Computed values

PBEsol predicts that Ta3MoW2C3 (P3m1) has a lowest optical-branch frequency at the BZ center (negative for an imaginary mode) of 60.58 cm⁻¹. PET-OMat-S (machine-learned potential) predicts that Pb3Ni2O5 (Cmmm) has a lowest optical-branch frequency at the BZ center (negative for an imaginary mode) of -130.0 cm⁻¹. r2SCAN predicts that LiAgPb2S3 (Cm) has a lowest optical-branch frequency at the BZ center (negative for an imaginary mode) of 37.77 cm⁻¹, an average high-frequency dielectric constant of 8.456 and an orientationally averaged refractive index in the long-wavelength limit of 2.908. PBEsol predicts that BaHgPb (P63/mmc) (remark: doubtful: it relaxed to a cell whose proportions differ from the given one's by over 8%) has a lowest optical-branch frequency at the BZ center (negative for an imaginary mode) of -58.81 cm⁻¹.